Relaxed structures from a DFT study of a Ga vacancy near the interface of SiO2 on the polar faces of Al0.25Ga0.75N

They can include metastable forms and reference structures, such as a clean host or a free molecule. Learned potentials proposed many of the starting structures, and made any amorphous part.

A periodic cell (Al20Ga58H6N75O73Si33, net moment 3 μB), relaxed in r2SCAN:
265
Lattice="11.4786 0 0 -0.4415 11.4701 0 0.8757 -0.6175 24.9292" pbc="T T T"
N 2.01 8.739 0.3
N 8.505 7.178 0.492
N 4.711 11.352 0.453
N 9.403 4.16 0.692
N 3.301 5.708 0.744
N 0.154 6.442 0.703
N 1.884 0.391 0.836
N 6.235 4.883 0.765
N 5.49 7.882 0.76
N 7.793 10.327 0.838
N 10.377 1.133 0.939
N 7.245 1.91 0.876
N 1.041 3.39 0.856
N 10.752 9.565 0.857
N 4.131 2.691 0.963
Ga 10.283 7.706 1.234
Ga 3.72 0.849 1.327
Ga 11.156 4.695 1.34
Ga 8.024 5.416 1.255
Ga 1.934 7.003 1.268
Ga 7.19 8.518 1.329
Al 1.042 10.07 1.306
Ga 6.837 0.085 1.37
Ga 9.028 2.402 1.419
Ga 2.793 3.975 1.438
Al 5.03 6.196 1.406
Al 9.484 10.858 1.446
Al 0.601 1.649 1.451
Ga 5.915 3.163 1.505
N 10.294 7.716 3.22
N 1.12 9.977 3.207
N 6.798 0.085 3.312
N 3.737 0.845 3.291
N 0.647 1.633 3.319
N 11.184 4.684 3.289
N 8.048 5.445 3.254
N 5.025 6.199 3.314
N 1.986 7.01 3.257
N 7.197 8.483 3.288
N 9.458 10.793 3.32
N 8.993 2.403 3.362
N 5.923 3.192 3.422
N 2.82 3.993 3.373
N 4.145 9.216 3.558
Ga 1.964 0.322 3.896
Ga 10.343 1.12 3.938
Ga 9.406 4.21 3.934
Al 6.336 4.961 3.935
Al 3.28 5.745 3.923
Ga 0.177 6.474 3.88
Ga 8.539 7.215 3.906
Al 5.487 7.945 3.903
Al 2.362 8.74 3.919
Ga 10.788 9.495 3.872
Ga 7.679 10.264 3.939
Ga 7.231 1.873 3.98
Ga 4.134 2.653 3.954
Ga 1.044 3.429 3.952
Ga 4.605 11.052 3.951
N 1.953 0.335 5.838
N 6.345 4.962 5.833
N 3.246 5.753 5.828
N 5.449 8.007 5.822
N 2.404 8.73 5.845
N 10.79 9.509 5.822
N 10.337 1.109 5.874
N 7.21 1.833 5.916
N 4.128 2.645 5.895
N 1.008 3.438 5.886
N 9.459 4.21 5.883
N 0.202 6.444 5.858
N 8.546 7.239 5.864
N 7.64 10.307 5.896
N 4.619 11.018 5.92
Al 1.939 6.971 6.444
Al 6.788 0.087 6.509
Ga 3.711 0.842 6.501
Ga 0.631 1.62 6.487
Ga 9 2.395 6.468
Ga 5.914 3.179 6.502
Ga 2.793 3.954 6.466
Al 11.198 4.692 6.465
Ga 8.098 5.458 6.531
Ga 5.028 6.231 6.523
Ga 10.324 7.738 6.473
Ga 7.205 8.5 6.521
Al 4.161 9.247 6.455
Ga 1.065 10.031 6.479
Ga 9.449 10.778 6.464
N 1.943 6.955 8.342
N 6.78 0.104 8.402
N 0.666 1.574 8.431
N 8.994 2.381 8.388
N 2.824 3.914 8.402
N 11.199 4.665 8.35
N 10.297 7.769 8.422
N 4.195 9.228 8.376
N 1.083 10.094 8.442
N 9.458 10.764 8.402
N 3.685 0.883 8.452
N 5.88 3.222 8.456
N 8.052 5.44 8.486
N 5.075 6.239 8.517
N 7.155 8.477 8.485
Ga 2.398 8.756 8.929
Ga 10.326 1.099 8.99
Ga 7.225 1.907 9.039
Al 4.131 2.673 8.955
Ga 9.433 4.161 9.033
Ga 3.288 5.678 9.047
Ga 0.133 6.459 8.961
Ga 7.678 10.279 9.021
Ga 4.576 11.038 9.04
Al 1.972 0.368 9.07
Ga 1.046 3.388 9.052
Al 6.336 4.945 9.148
Ga 8.535 7.236 9.121
Ga 10.796 9.534 9.096
Al 5.438 8.004 9.162
N 4.098 2.727 10.79
N 10.315 1.116 10.895
N 9.447 4.099 10.944
N 0.168 6.485 10.885
N 2.377 8.683 10.865
N 7.71 10.287 10.939
N 2.005 0.389 11.019
N 7.268 1.913 10.99
N 1.004 3.305 10.999
N 3.215 5.717 11.032
N 4.546 11.021 11.028
N 6.328 4.928 11.109
N 8.553 7.24 11.062
N 10.845 9.576 11.096
Al 1.89 6.951 11.201
N 5.357 8.075 11.156
Ga 6.807 0.109 11.533
Ga 3.82 1.002 11.529
Ga 11.211 4.669 11.538
Al 0.563 1.536 11.583
Al 9.033 2.366 11.573
Ga 5.832 3.079 11.587
Ga 1.197 10.049 11.599
Ga 9.45 10.828 11.556
Ga 2.761 3.888 11.666
Ga 8.173 5.403 11.671
Ga 7.233 8.534 11.699
Al 3.958 9.333 11.662
Ga 4.986 6.212 11.81
Ga 10.347 7.737 11.762
O 5.071 1.956 13.032
O 2.664 9.762 13.107
O 11.718 0.945 13.199
H 2.808 3.78 13.184
O 6.949 -0.071 13.304
O 9.314 2.123 13.265
O 11.39 5.135 13.279
H 10.552 7.854 13.276
O 8.691 5.245 13.389
O 7.532 8.904 13.47
O 4.984 6.033 13.636
O 9.091 11.027 13.76
Si 10.299 1.072 13.978
Si 7.504 10.399 14.054
Si 10.08 5.232 14.2
Si 5.197 2.262 14.642
O 3.251 7.693 14.6
Si 2.988 9.278 14.675
O 6.373 3.405 14.762
O 4.384 10.034 14.904
Si 4.122 6.357 14.959
O 3.719 2.706 15.128
O 10.143 3.996 15.234
O 2.982 5.225 15.239
O 10.085 6.549 15.181
O 10.62 1.451 15.514
O 5.603 1.01 15.565
O 6.909 10.462 15.571
O 1.142 3.232 15.681
Si 2.679 3.738 15.809
O 1.861 9.548 15.801
O 7.731 5.589 15.884
Si 5.363 10.908 15.852
Si 11.057 2.95 16.023
Si 7.104 4.074 16.06
O 5.014 6.595 16.333
Si 8.925 6.667 16.284
O 8.606 8.264 16.512
O 10.879 9.668 16.609
O 8.116 3.011 16.743
O 5.895 4.273 17.127
Si 0.922 9.396 17.133
Si 9.442 9.397 17.334
O 4.86 10.563 17.339
O 2.978 3.758 17.375
O 10.609 3.066 17.588
O 8.586 10.75 17.619
Si 5.554 5.766 17.658
O 9.437 6.178 17.742
O 1.005 7.928 17.863
Si 9.05 2.971 18.082
O 1.389 10.538 18.207
O 6.884 6.278 18.485
Si 3.089 4.604 18.725
O 4.348 5.631 18.716
O 9.86 8.915 18.829
Si 5.347 -0.447 18.889
O 8.87 1.59 18.88
O 1.771 5.528 18.903
Si 8.396 5.783 18.922
Si 8.448 0.042 18.953
O 6.872 -0.046 19.147
O 4.45 0.895 19.093
O 8.551 4.17 19.069
Si 1.326 7.051 19.218
Si 1.649 -0.377 19.736
O 3.327 3.438 19.804
O 4.436 9.727 19.765
O 2.579 7.797 19.914
O 2.075 1.166 19.965
Si 3.553 1.861 20.063
O 11.543 6.879 20.242
Si 9.928 9.838 20.171
O 11.153 10.882 20.164
O 8.868 6.511 20.278
O 8.619 10.766 20.257
Si 3.236 9.078 20.641
O 2.109 10.231 20.759
Si 10.16 7.12 21.051
O 10.037 8.717 21.31
O 4.333 1.923 21.472
O 5.796 -0.21 22.029
O 3.586 8.583 22.156
Si 5.243 1.194 22.569
O 10.066 6.444 22.55
O 5.33 4.212 23.233
O 1.399 7.343 23.151
O 6.123 8.674 23.229
O 11.475 4.267 23.281
O 2.748 4.781 23.349
O 10.181 1.916 23.393
O 6.436 1.965 23.36
O 8.771 4.121 23.397
O 7.363 6.291 23.427
Si 2.578 8.389 23.42
Ga 6.087 10.426 23.437
O 8.278 -0.545 23.503
O 1.541 0.921 23.52
O 1.995 9.911 23.549
O 4.671 6.654 23.616
O 8.751 8.334 23.561
O 10.384 10.339 23.637
O 4.119 0.684 23.699
Ga 7 3.756 23.74
Ga 1.154 5.589 23.673
Si 8.931 6.742 23.683
Si 10.197 3.465 23.803
Ga 11.276 0.6 23.884
Si 4.205 5.117 23.867
Si 2.717 -0.038 23.998
Si 6.129 7.295 23.967
Si 8.898 9.854 23.991
H 8.088 1.265 24.779
H 1.946 2.76 24.76
H 11.568 9.046 24.766
H 5.1 2.107 24.877

A periodic cell (Al20Ga58H6N75O73Si33, charge +1, net moment 4 μB), relaxed in r2SCAN:
265
Lattice="11.4786 0 0 -0.4415 11.4701 0 0.8757 -0.6175 24.9292" pbc="T T T"
N 2.004 8.731 0.281
N 4.728 11.383 0.446
N 8.507 7.169 0.48
N 9.409 4.155 0.683
N 6.25 4.865 0.75
N 3.302 5.706 0.731
N 0.156 6.433 0.688
N 5.615 7.758 0.662
N 1.888 0.386 0.827
N 1.043 3.385 0.847
N 7.798 10.331 0.825
N 10.381 1.131 0.927
N 7.255 1.907 0.868
N 10.751 9.558 0.851
N 4.135 2.693 0.952
Ga 10.303 7.701 1.238
Ga 3.716 0.853 1.327
Ga 11.16 4.687 1.339
Ga 8.038 5.399 1.26
Ga 1.923 6.992 1.267
Ga 7.284 8.529 1.337
Al 1.038 10.069 1.3
Ga 6.848 0.089 1.382
Al 0.603 1.644 1.447
Ga 9.039 2.398 1.42
Ga 2.786 3.963 1.437
Al 5.02 6.103 1.417
Al 9.495 10.862 1.442
Ga 5.919 3.143 1.506
N 8.05 5.442 3.249
N 1.989 7.009 3.249
N 10.295 7.713 3.214
N 1.124 9.974 3.199
N 6.801 0.082 3.313
N 3.74 0.842 3.286
N 0.65 1.631 3.313
N 11.187 4.682 3.283
N 5.026 6.199 3.302
N 7.194 8.48 3.273
N 9.459 10.79 3.313
N 8.997 2.4 3.358
N 5.926 3.189 3.416
N 2.823 3.992 3.366
N 4.15 9.212 3.576
Ga 1.964 0.321 3.901
Ga 10.347 1.118 3.944
Ga 9.412 4.205 3.94
Al 6.344 4.953 3.943
Al 3.275 5.741 3.931
Ga 0.176 6.469 3.888
Ga 8.546 7.207 3.915
Al 5.501 7.933 3.929
Al 2.352 8.737 3.932
Ga 10.79 9.494 3.877
Ga 7.237 1.873 3.988
Ga 4.136 2.652 3.961
Ga 1.045 3.424 3.957
Ga 7.686 10.268 3.951
Ga 4.608 11.062 3.968
N 1.955 0.334 5.836
N 6.345 4.963 5.832
N 3.248 5.753 5.826
N 5.449 8.008 5.826
N 2.407 8.73 5.846
N 10.793 9.509 5.82
N 10.339 1.108 5.873
N 7.213 1.833 5.916
N 4.13 2.645 5.894
N 1.01 3.438 5.884
N 9.46 4.211 5.882
N 0.204 6.444 5.856
N 8.547 7.24 5.862
N 7.643 10.306 5.896
N 4.621 11.017 5.924
Al 6.792 0.088 6.52
Ga 3.71 0.843 6.512
Ga 0.633 1.619 6.496
Ga 9.003 2.394 6.478
Ga 5.916 3.178 6.512
Ga 2.794 3.953 6.475
Al 11.2 4.691 6.472
Ga 8.1 5.457 6.54
Ga 5.027 6.226 6.539
Al 1.94 6.969 6.454
Ga 10.327 7.739 6.483
Ga 7.211 8.502 6.536
Al 4.16 9.249 6.472
Ga 1.065 10.033 6.492
Ga 9.454 10.779 6.474
N 1.944 6.955 8.343
N 6.782 0.104 8.406
N 0.668 1.574 8.433
N 8.996 2.381 8.392
N 2.825 3.915 8.405
N 11.201 4.666 8.353
N 10.299 7.77 8.425
N 4.195 9.229 8.382
N 1.084 10.094 8.446
N 9.46 10.764 8.405
N 3.687 0.885 8.455
N 5.882 3.223 8.459
N 8.053 5.441 8.487
N 5.075 6.24 8.52
N 7.156 8.478 8.488
Ga 2.397 8.754 8.944
Ga 10.328 1.099 9.002
Ga 7.227 1.908 9.05
Al 4.132 2.675 8.965
Ga 9.436 4.162 9.042
Ga 0.136 6.459 8.972
Ga 7.682 10.281 9.034
Al 1.974 0.369 9.083
Ga 1.046 3.388 9.062
Ga 3.287 5.68 9.06
Ga 8.538 7.236 9.131
Ga 10.797 9.536 9.111
Ga 4.577 11.041 9.053
Al 6.338 4.946 9.157
Al 5.439 8.006 9.174
N 4.099 2.729 10.795
N 10.316 1.116 10.902
N 9.448 4.101 10.949
N 0.169 6.487 10.892
N 2.377 8.682 10.874
N 7.713 10.288 10.946
N 2.009 0.392 11.025
N 7.269 1.915 10.995
N 1.005 3.307 11.004
N 3.215 5.719 11.037
N 4.547 11.024 11.034
N 6.329 4.93 11.112
N 8.555 7.241 11.067
N 10.847 9.578 11.105
Al 1.89 6.952 11.224
N 5.359 8.077 11.16
Ga 6.809 0.111 11.541
Ga 3.824 1.006 11.546
Ga 11.211 4.669 11.548
Al 0.565 1.536 11.592
Al 9.035 2.367 11.581
Ga 5.832 3.081 11.596
Ga 1.2 10.053 11.616
Ga 9.451 10.83 11.577
Ga 2.762 3.889 11.673
Ga 8.173 5.405 11.679
Ga 7.233 8.536 11.708
Al 3.959 9.336 11.67
Ga 4.987 6.213 11.818
Ga 10.348 7.739 11.772
O 5.067 1.952 13.033
O 2.658 9.773 13.107
O 11.719 0.943 13.206
H 2.807 3.782 13.19
O 6.949 -0.072 13.31
O 9.316 2.124 13.272
O 11.391 5.139 13.285
H 10.554 7.855 13.286
O 8.692 5.245 13.393
O 7.534 8.903 13.476
O 4.982 6.036 13.64
O 9.092 11.027 13.757
Si 10.301 1.074 13.986
Si 7.504 10.398 14.06
Si 10.08 5.233 14.208
Si 5.192 2.263 14.645
O 3.242 7.696 14.59
Si 2.984 9.282 14.675
O 6.367 3.407 14.76
O 4.385 10.032 14.898
Si 4.114 6.363 14.96
O 3.713 2.708 15.125
O 10.14 3.997 15.239
O 2.976 5.229 15.238
O 10.082 6.553 15.185
O 10.618 1.451 15.523
O 5.599 1.011 15.566
O 6.908 10.463 15.575
O 1.137 3.234 15.684
Si 2.673 3.741 15.807
O 1.858 9.559 15.798
Si 5.36 10.908 15.848
O 7.725 5.593 15.885
Si 11.054 2.952 16.029
Si 7.097 4.078 16.059
O 5.004 6.605 16.334
Si 8.918 6.671 16.284
O 8.599 8.268 16.511
O 10.871 9.677 16.606
O 8.108 3.016 16.745
O 5.886 4.281 17.124
Si 0.915 9.403 17.124
Si 9.435 9.402 17.33
O 4.85 10.564 17.334
O 2.978 3.758 17.373
O 10.603 3.07 17.593
O 8.581 10.755 17.621
Si 5.546 5.773 17.655
O 9.429 6.186 17.746
O 0.999 7.932 17.848
Si 9.043 2.975 18.082
O 1.379 10.539 18.209
O 6.874 6.284 18.488
Si 3.083 4.611 18.717
O 4.34 5.639 18.717
O 9.857 8.919 18.827
Si 5.34 -0.441 18.879
Si 8.439 0.049 18.949
O 8.862 1.596 18.885
O 1.763 5.532 18.894
Si 8.384 5.785 18.919
O 6.862 -0.039 19.145
O 4.44 0.899 19.093
O 8.543 4.173 19.073
Si 1.32 7.056 19.198
Si 1.639 -0.371 19.733
O 3.316 3.448 19.803
O 4.433 9.732 19.761
O 2.567 7.804 19.906
O 2.06 1.174 19.961
Si 3.536 1.87 20.048
O 11.539 6.889 20.229
Si 9.918 9.845 20.166
O 11.147 10.884 20.176
O 8.856 6.51 20.283
O 8.608 10.771 20.257
Si 3.226 9.087 20.624
O 2.107 10.243 20.76
Si 10.156 7.13 21.026
O 10.018 8.722 21.309
O 4.312 1.934 21.467
O 5.789 -0.207 22.005
O 3.577 8.584 22.146
Si 5.223 1.192 22.543
O 10.085 6.453 22.539
O 5.348 4.204 23.236
O 1.388 7.338 23.152
O 6.432 1.938 23.348
O 11.475 4.259 23.27
O 2.75 4.769 23.341
O 6.073 8.723 23.319
O 10.169 1.909 23.392
O 8.773 4.126 23.395
O 7.376 6.292 23.378
Si 2.56 8.398 23.397
Ga 6.104 10.495 23.429
O 8.302 -0.539 23.479
O 1.541 0.929 23.517
O 1.974 9.912 23.544
O 4.676 6.636 23.582
O 8.726 8.33 23.561
O 10.398 10.327 23.635
O 4.119 0.675 23.688
Ga 7.013 3.705 23.72
Ga 1.153 5.58 23.653
Si 8.957 6.743 23.662
Si 10.199 3.458 23.793
Ga 11.278 0.597 23.869
Si 4.206 5.096 23.854
Si 6.133 7.27 23.852
Si 2.713 -0.037 23.987
Si 8.909 9.854 23.974
H 8.105 1.256 24.771
H 1.946 2.752 24.75
H 11.569 9.04 24.759
H 5.1 2.101 24.866

A periodic cell (Al20Ga58H6N75O73Si33, charge +3), relaxed in r2SCAN:
265
Lattice="11.4786 0 0 -0.4415 11.4701 0 0.8757 -0.6175 24.9292" pbc="T T T"
N 8.637 7.145 0.475
N 5.611 7.761 0.494
N 9.4 4.066 0.623
N 0.179 6.441 0.645
N 6.267 4.847 0.667
N 7.185 1.75 0.848
N 1.058 3.39 0.799
N 3.306 5.686 0.763
N 1.918 0.499 0.92
N 10.43 1.074 0.892
N 4.183 2.646 0.914
N 10.835 9.556 0.856
N 7.788 10.281 0.862
Ga 8.081 5.377 1.221
Ga 11.132 4.662 1.293
Al 5.084 6.198 1.33
Ga 10.345 7.709 1.287
Ga 7.203 8.44 1.272
Al 1.074 10.19 1.34
N 4.449 10.738 1.297
Ga 9.018 2.306 1.369
Ga 2.828 3.912 1.417
Ga 3.689 0.917 1.483
Al 0.59 1.687 1.481
Ga 5.962 3.135 1.471
Ga 1.847 6.713 1.467
Al 9.509 10.819 1.45
Ga 6.371 11.425 1.509
N 3.742 9.902 1.937
N 11.203 4.706 3.241
N 8.07 5.454 3.198
N 5.045 6.253 3.241
N 10.313 7.733 3.234
N 7.201 8.497 3.23
N 4.123 9.361 3.172
N 1.119 10.011 3.215
N 0.652 1.669 3.329
N 9.013 2.405 3.307
N 2.841 4.022 3.338
N 1.995 7.03 3.308
N 9.474 10.8 3.313
N 6.846 0.122 3.408
N 3.757 0.92 3.39
N 5.95 3.229 3.379
Ga 9.425 4.21 3.919
Al 6.363 4.997 3.921
Al 3.328 5.754 3.943
Ga 0.14 6.475 3.949
Ga 8.542 7.224 3.904
Al 5.507 7.994 3.857
Al 2.36 8.788 3.929
Ga 10.796 9.515 3.913
Ga 1.96 0.37 3.962
Ga 10.348 1.132 3.963
Ga 7.271 1.929 4.015
Ga 4.17 2.729 4.012
Ga 1.058 3.461 3.973
Ga 7.718 10.267 3.983
Ga 4.663 11.18 4.081
N 5.428 8.067 5.748
N 6.354 5 5.808
N 3.265 5.777 5.817
N 8.548 7.263 5.846
N 2.437 8.765 5.812
N 10.806 9.53 5.838
N 1.961 0.364 5.87
N 10.344 1.131 5.88
N 7.221 1.873 5.93
N 4.148 2.689 5.922
N 1.023 3.469 5.888
N 9.473 4.231 5.858
N 0.209 6.466 5.875
N 7.658 10.323 5.912
N 4.627 11.043 5.964
Ga 0.633 1.652 6.529
Ga 9.015 2.422 6.504
Ga 5.934 3.224 6.546
Ga 2.802 3.989 6.511
Al 11.205 4.709 6.497
Ga 8.11 5.479 6.544
Ga 5.043 6.272 6.532
Al 1.957 6.998 6.456
Ga 10.321 7.764 6.51
Ga 7.202 8.521 6.537
Al 4.169 9.274 6.504
Ga 1.078 10.055 6.518
Ga 9.467 10.801 6.509
Al 6.818 0.119 6.553
Ga 3.712 0.887 6.556
N 1.952 6.979 8.334
N 6.792 0.129 8.425
N 9.006 2.404 8.408
N 2.83 3.943 8.426
N 11.206 4.684 8.367
N 10.303 7.789 8.438
N 4.205 9.248 8.393
N 9.47 10.785 8.425
N 3.695 0.912 8.479
N 0.674 1.598 8.453
N 5.892 3.251 8.479
N 8.061 5.46 8.485
N 5.086 6.268 8.508
N 7.157 8.496 8.484
N 1.094 10.114 8.457
Ga 10.334 1.12 9.035
Al 4.139 2.704 8.996
Ga 0.146 6.479 8.992
Ga 2.404 8.771 8.962
Al 1.981 0.39 9.113
Ga 7.237 1.932 9.081
Ga 1.052 3.411 9.097
Ga 9.442 4.184 9.07
Ga 3.296 5.711 9.078
Ga 8.541 7.253 9.149
Ga 10.805 9.554 9.139
Ga 7.689 10.297 9.057
Ga 4.587 11.063 9.081
Al 6.346 4.975 9.179
Al 5.446 8.024 9.196
N 4.103 2.752 10.819
N 10.32 1.132 10.926
N 0.177 6.5 10.908
N 2.382 8.695 10.875
N 2.017 0.406 11.049
N 7.275 1.932 11.02
N 1.012 3.322 11.032
N 9.452 4.117 10.97
N 3.224 5.742 11.048
N 7.719 10.302 10.964
N 6.333 4.953 11.132
N 8.559 7.254 11.08
N 10.852 9.591 11.123
N 4.551 11.039 11.052
N 5.364 8.089 11.173
Al 1.895 6.97 11.251
Ga 6.814 0.125 11.567
Ga 3.832 1.027 11.576
Al 0.57 1.548 11.623
Al 9.041 2.384 11.613
Ga 5.838 3.101 11.619
Ga 11.215 4.685 11.577
Ga 1.206 10.063 11.638
Ga 9.456 10.844 11.609
Ga 2.768 3.913 11.702
Ga 8.179 5.421 11.711
Ga 7.238 8.548 11.726
Al 3.963 9.346 11.683
Ga 10.351 7.751 11.795
Ga 4.99 6.23 11.856
O 5.069 1.957 13.047
O 2.655 9.729 13.111
O 11.718 0.931 13.226
H 2.821 3.834 13.22
O 6.942 -0.072 13.334
O 9.324 2.129 13.3
O 11.391 5.148 13.314
H 10.552 7.86 13.309
O 8.693 5.239 13.423
O 7.533 8.903 13.494
O 4.96 6.047 13.68
O 9.085 11.029 13.778
Si 10.303 1.071 14.013
Si 7.497 10.396 14.082
Si 10.082 5.225 14.241
Si 5.189 2.259 14.661
O 3.234 7.682 14.696
Si 2.968 9.266 14.686
O 6.37 3.391 14.797
O 4.365 10.031 14.886
Si 4.123 6.35 15.028
O 3.708 2.691 15.139
O 10.071 6.54 15.226
O 10.149 3.987 15.273
O 3 5.209 15.337
O 10.628 1.439 15.549
O 5.599 1.006 15.577
O 6.885 10.446 15.596
O 1.148 3.227 15.742
O 1.802 9.587 15.759
Si 5.335 10.903 15.837
Si 2.689 3.71 15.868
O 7.732 5.533 15.94
Si 11.063 2.938 16.062
Si 7.106 4.02 16.109
Si 8.905 6.626 16.323
O 5.034 6.567 16.398
O 8.521 8.21 16.541
O 10.789 9.614 16.564
O 8.116 2.95 16.793
Si 0.843 9.391 17.058
O 5.908 4.228 17.189
Si 9.371 9.351 17.32
O 4.762 10.583 17.317
O 3.015 3.666 17.44
O 10.615 3.037 17.63
O 8.543 10.717 17.64
Si 5.571 5.722 17.712
O 9.437 6.162 17.79
O 0.992 7.923 17.782
Si 9.062 2.923 18.121
O 1.241 10.543 18.154
O 6.894 6.231 18.57
Si 5.269 -0.35 18.826
Si 3.095 4.568 18.753
O 4.367 5.574 18.781
O 9.803 8.871 18.822
Si 8.385 0.026 18.94
O 8.904 1.54 18.943
O 1.783 5.52 18.853
Si 8.413 5.731 18.966
O 6.799 0.034 19.073
O 4.37 0.974 19.093
O 8.564 4.12 19.116
Si 1.34 7.047 19.112
Si 1.464 -0.356 19.657
O 2.598 7.807 19.816
O 4.374 9.859 19.786
O 1.918 1.177 19.875
O 3.262 3.443 19.912
Si 3.391 1.843 20.064
Si 9.814 9.804 20.148
O 10.971 10.926 20.124
O 11.591 6.923 20.184
O 8.925 6.426 20.349
O 8.425 10.637 20.272
Si 3.11 9.156 20.5
O 1.917 10.217 20.677
Si 10.229 7.121 21.002
O 9.987 8.7 21.305
O 4.008 1.693 21.568
O 6.031 -0.009 21.807
O 3.516 8.772 22.054
Si 5.192 1.182 22.506
Ga 6.245 9.96 22.463
O 10.323 6.496 22.562
O 6.049 8.206 22.766
O 1.352 7.388 23.03
O 6.027 2.42 23.2
O 8.839 3.742 23.21
O 1.718 0.256 23.334
O 10.48 1.774 23.315
O 11.534 4.205 23.284
O 2.785 4.85 23.277
O 7.755 6.027 23.268
Si 2.718 8.156 23.301
O 5.454 5.605 23.36
Ga 1.103 5.626 23.551
O 8.638 8.243 23.574
O 10.222 10.273 23.607
O 7.499 10.611 23.576
O 4.392 0.315 23.723
Si 10.29 3.303 23.725
Ga 7.111 3.907 23.66
Si 9.187 6.728 23.677
Si 6.439 6.964 23.717
Ga 11.456 0.404 23.848
Si 3.971 5.563 24.023
Si 8.782 9.774 24.038
Si 2.958 -0.304 24.123
O 3.614 7.177 24.286
O 2.545 9.466 24.336
H 1.968 2.788 24.703
H 8.028 1.085 24.754
H 5.145 2.062 24.824
H 11.65 8.984 24.763
